Compound	Space group	Case	Method	Remark	Specific surface energy [J/m^2]
NbFeAs (niobium iron arsenide)	F4̄3m	(331) surface, no spin	r2SCAN meta-GGA	may be polar	2.37
NaZr₆Co₃NiSiAs₆(0001) surface	P3m1	no spin	r2SCAN meta-GGA	-	0.52
Nb₅Ge₃C(101̄1) surface	P6₃/mcm	-	r²SCAN+rVV10	-	2.43
K₂CdZnP₂ (potassium cadmium zinc phosphide)	Pmmn	(010) surface	r2SCAN meta-GGA	may be polar	0.82